Calculated properties

With r2SCAN+rVV10, we obtain for a loss peak (mostly the symmetric Ge-H stretch of GeH2 bonded to two Ge) in the infrared difference spectrum (after less before, reacting groups only, field normal to the surface, 20 cm-1 line width) of the step H* + H* → H2(g) (with both atoms from the first of two neighbouring top atoms that aren't dimerised (GeH-H and GeH-H); each site atom also has an outer H) on hydrogen-covered 2×1 germanium (001) surface (cell area 2.6 nm²) (remark: the product may have lower forms) a harm. freq. of 2074 cm^-1.
Calculations on melt-quenched Al<sub>2</sub>O<sub>3</sub> thin film on CsCl-type NiAl(110) (48×10¹⁸ atoms/m² layer, arithmetic mean of 2 samples, lateral supercell area 93 Å²) with r2SCAN + Boltzmann transport (remark: this method missed its lab check on pure metals; a learned potential made the layer) yield a 1 - p (0 for a specular surface) of 0.651, a dρ/d(1/t) per surface in the thick-film limit, averaged over transport directions of 9.01 μΩ cm nm, a resistivity size-effect coefficient per surface, Δρ × t, thick-film limit, transport along [001] of 5.82 μΩ cm nm and a resistivity size-effect coefficient per surface, Δρ × t, thick-film limit, transport along [1-10] of 12.22 μΩ cm nm.
With r2SCAN, we obtain for interstitial O in a non-crystalline In-Ga-Zn mixed oxide (In:Ga:Zn = 4:1:1 by moles of metal) (at a site where it rests at charge 0 as a peroxide ion, with O bonded to In at 2.21 Å, In at 2.24 Å, and O bonded to In at 2.16 Å, In at 2.19 Å, In at 2.36 Å, Fermi level at the conduction band minimum, against ½O2) (remark: a learned potential made the glass; not checked against measurements, and a related check on crystals missed; one site in one model) a defect formation energy, q = 0 of 0.68 eV and a defect formation energy, q = -2 of -0.45 eV.
Calculations on the dissociation of adsorbed MoO<sub>2</sub>Cl<sub>2</sub> into adsorbed MoOCl<sub>2</sub> and O on Mo(111) with optB88-vdW//rev-vdW-DF2 (remark: the same calculation in rev-vdW-DF2 missed its lab check; it probably has a faster way to split) yield a barrier height from the adsorbed reactant to the transition state of 0.50 eV and a transition-state energy relative to the gas-phase reactant of -5.55 eV.
Calculations on the reactant-side complex (gas-phase silylation, RhCl(PF3)2 + SiH2Cl2 → Rh(SiHCl2)(PF3)2 + HCl) (singlet state) with ωB97X-D3(BJ) yield a S<sub>rel</sub> (298 K, 1 bar, separated reactants as zero) of -174.6 J/(mol K), a length of the extra rhodium-hydrogen bond connecting the two reaction partners of 1.63 angstrom, a Mayer bond order of the additional Rh–H bond between the two reactants of 0.59 and a net Hirshfeld charge on the first reactant moiety of 0.09 e.
With PBEsol ΔSCF on r2SCAN+rVV10 geometries, we obtain for a surface Ru atom (bonded to H, 6 Al and 4 Ru; level with the adsorbate-free surface's top heavy atom; one of 2 alike) beside intact adsorbed ZrCp(NMe2)3 on bare RuAl(110) (coverage 1.00 per nm²) (remark: its lab check passed, but had no case like this) a Ru 3d5/2 chemical shift referenced to the substrate's own Ru 3d5/2 line of -0.12 eV.
With RPBE//rev-vdW-DF2, we obtain for the reaction CHCO* → CH* + CO* on Ir(211) (remark: not checked against measurements) a Δ<sub>r</sub>E for separately adsorbed species of -1.58 eV.
Calculations on a free-standing wire, 0.48 nm across and running along [2-1-10], of MoP (space group P-6m2, no. 187) (4 atoms/cell, cell formula Mo<sub>2</sub>P<sub>2</sub>, 300 K, I ∥ wire axis) with PBEsol on rescaled r2SCAN geometries (remark: not checked against measurements) yield a ballistic conductance of 2.09 G₀, a Sharvin conductance per unit cross section G<sub>Sh</sub>/A of 0.920 ×10¹⁵ S/m², an area-normalized ballistic conductance relative to bulk of 1.46 and a conductivity relative to bulk at the same constant relaxation time of 0.584.
Calculations on the vacancy-H pair (V<sub>Al</sub>–H<sub>i</sub>) in wurtzite AlN (space group P6<sub>3</sub>mc, no. 186) (charge 0, spin 1, about Cs symmetry, nucleus: Al with 4 N at 1.87 to 1.89 Å, 1.87 Å from the atom with the most spin, mean of 2 alike, the higher in isotropic coupling's size of 2 such) with r2SCAN on HSE06 geometries yield a ²⁷Al nuclear quadrupole coupling constant (NQCC) of 2.47 MHz and an atomic spin population (Voronoi partitioning) of -0.002 electrons.
With DD-r2SCAN, we obtain for Hg on Si's site in alpha-quartz SiO2 (space group P3221) (net spin 0 μB at charge 0 and 1 μB at charge -1, in a metastable form at charge 0) a configuration coordinate displacement ΔQ for the 0/-1 transition of 15.77 amu^½ Å and a maximum atomic displacement between charge states 0 and -1 of 0.88 angstrom.
Calculations on ZnO (wurtzite), Mg content 50% of cation sites ((0001) film, 0% biaxial strain, one Zn<sub>24</sub>Mg<sub>24</sub>O<sub>48</sub> SQS) with LDA (remark: the same calculation in r2SCAN+rVV10 missed its lab check) yield an ε<sub>xx</sub>^∞ (x ⊥ c) of 3.68 and a high-frequency dielectric constant parallel to the c axis of 3.77.
With PBEsol, we obtain for W self-diffusion along the Σ17 (530)[001] symmetric tilt grain boundary in bcc W (remark: the same calculation in r2SCAN missed its lab check) a VFE of W of 1.53 eV and an energy of formation of a W self-interstitial of 1.80 eV.
Calculations on polar orthorhombic (Pca21) Hf0.5Zr0.5O2 with Ge on 6.25% of the cation sites (clamped to the polar phase's (001) plane at -1% biaxial strain, in its own lowest orientation, one quasi-random Hf15Zr15Ge2O64 cell) with r2SCAN+rVV10 (remark: not checked against measurements) yield a theoretical electronic band gap (counting any defect levels) of 4.36 eV.
With ωB97X-D3(BJ), we obtain for gaseous GeCl3(NMe2) (name: trichloro(dimethylamino)germane) a largest Cl–Ge–N bond angle of 113 °.
With r2SCAN+rVV10, we obtain for a vacuum-separated HfO<sub>2</sub> (-111) slab containing 10 cation layers and constructed from the monoclinic structure (space group P21/c) (bare surfaces) (remark: not checked against measurements) a surface stress along the 6.69 Å cell edge (tensile positive) of 3.99 N/m, a tension-positive surface stress at right angles to the cell's 6.69 Å side of 2.47 N/m and a surface shear stress magnitude along the 6.69 Å cell vector of 0.10 N/m.
With r2SCAN ΔSCF, we obtain for a Ga atom (with a share of the trapped electrons; neighbours O at 1.92, 1.93 and 1.96 Å; nearest metal Ga at 2.58 Å; 1.51 Å from the defect) at an O vacancy (charge 0; the missing O was bonded to 2 Ga and 1 Zn; nearest metals Ga at 1.5 Å, Ga at 1.6 Å, Zn at 2.1 Å, Zn at 3.4 Å and Ga at 3.5 Å) in In-Ga-Zn oxide (amorphous, 1:2:1 metal atomic ratio) (remark: not checked against measurements; a learned potential made the glass) a XPS chemical shift ΔE<sub>b</sub> of the Ga 2p level relative to its mean in the defect-free film of 0.02 eV.